How well do first-principles methods describe ScOsB2 (Pnma)?

Band gap
- calculated, r2SCAN+rVV10: 0.00 eV
- calculated, DFT-r2SCAN: 0.00 eV
- calculated, DFT-PBE: 0.00 eV
- expt.: 0 eV (B2LuRu type, a metal, no gap)

Superconducting temperature
- calculated, isotropic Eliashberg theory in r2SCAN: 2.9 K
- calculated, anisotropic Eliashberg theory in r2SCAN: 3.2 K
- expt.: 1.34 K (B2LuRu type)